Computed values

1. amorphous InGaZnO4, reaction In-O + HCl → In-Cl + H-O of one molecule with one In-O bond, at one 2.15 Å bond picked as typical, with the attacked In bonded to 5 O, and the leaving O to 1 Ga, 1 Zn and 2 In at angles of 105°, 106° and 120° to the bond, in the product: r2SCAN+rVV10 (remark: a learned potential made the glass; other bonds change too; the molecule falls apart with no barrier) leaving-group distance d(In–O_lg) at the attacked In 4.23 Å, In–Cl distance (attacked atom to the molecule's Cl) 2.36 Å, interatomic distance between the reacting molecule's Cl and the migrating H 3.65 Å, O(leaving)–H(transferred) distance 0.98 Å
2. amorphous-phase In2O3, reaction In-O + CH3OH → In-OCH3 + H-O of one molecule with one In-O bond, at one 2.12 Å bond picked for a low product, with the attacked In bonded to 6 O, and the leaving O to 4 In at angles of 94°, 94° and 115° to the bond, in the product: r2SCAN+rVV10 (remark: a learned potential made the glass; other bonds change too; the molecule splits at another bond first; the attacked bond doesn't fully break) leaving-group distance d(In–O_lg) at the attacked In 2.32 Å, In–O distance (attacked atom to the molecule's O) 2.22 Å, interatomic distance between the reacting molecule's O and the migrating H 1.87 Å, O(leaving)–H(transferred) distance 0.98 Å